Within r2SCAN+rVV10, C₁₂H₁₉Cl₃N₂O (space group P1, triclinic) is found to have an enthalpy of formation of -0.25 eV atom⁻¹.
Within r2SCAN+rVV10, the francium copper neptunium selenide FrCuNpSe₃ (space group Cmcm, orthorhombic) is found to have an enthalpy of formation of -1.37 eV atom⁻¹.
Within r2SCAN, the yttrium cobalt indium carbide Y₂Co₂In₂C (space group C2/m, monoclinic) is found to have an enthalpy of formation of -0.32 eV atom⁻¹.
the silver nickel chloride Ag₂Ni₃Cl₈ (space group C2/m, monoclinic) was studied in r2SCAN+U, where its enthalpy of formation equals -0.89 eV atom⁻¹.
Within r2SCAN, the U-Fe-Al compound UFe₈Al₄ (space group I4/mmm, tetragonal) is found to have an enthalpy of formation of -0.13 eV atom⁻¹.
the bismuth mercury iodide BiHg₂I₂ (space group P-1, triclinic) was studied in r2SCAN+rVV10, where its enthalpy of formation equals -0.26 eV atom⁻¹.
Within r2SCAN, the erbium ruthenium germanide Er₃Ru₄Ge₁₃ (space group Pm-3n, cubic) is found to have an enthalpy of formation of -0.42 eV atom⁻¹.
the Pd-In compound Pd₄In (space group C2/m, monoclinic) was studied in r2SCAN, where its enthalpy of formation equals -0.37 eV atom⁻¹.
Within r2SCAN, Sr₃(SeO₃)₂Cl₂ (space group C2, monoclinic) is found to have an enthalpy of formation of -2.26 eV atom⁻¹.
the rubidium neodymium neptunium sulfide Rb₂Nd₂NpS₆ (space group C2/m, monoclinic) was studied in r2SCAN+rVV10, where its enthalpy of formation equals -2.04 eV atom⁻¹.
the Zr-Ta-Ru compound Zr₂Ta₃Ru (space group P6₃/mmc, hexagonal) was studied in r2SCAN, where its enthalpy of formation equals -0.27 eV atom⁻¹.
the gallium tin selenide Ga₄SnSe₇ (space group Pc, monoclinic) was studied in r2SCAN+rVV10, where its enthalpy of formation equals -0.66 eV atom⁻¹.
the holmium zirconium oxide Ho₄Zr₃O₁₂ (space group P-1, triclinic) was studied in r2SCAN, where its enthalpy of formation equals -3.88 eV atom⁻¹.
the palladium mercury arsenide Pd₅HgAs (space group P4/mmm, tetragonal) was studied in r2SCAN, where its enthalpy of formation equals -0.33 eV atom⁻¹.
Within r2SCAN, TiFe2Ni (space group P4/mmm) is found to have an enthalpy of formation of -0.15 eV atom⁻¹.
Within r2SCAN, the lithium copper germanide LiCu₂Ge (space group Fm-3m, cubic) is found to have an enthalpy of formation of -0.17 eV atom⁻¹.